formula; case; functional; remark; electronic energy of the sextet relative to the doublet [eV]; electronic energy of the quartet relative to the doublet [eV]
gaseous MnCp(C2Me2)(CO)⁺; doublet, cation of: (2-butyne)(carbonyl)(cyclopentadienyl)manganese; r2SCAN-D4//ωB97X-D3(BJ); a ground state's spin is unsure; 0.98; 0.44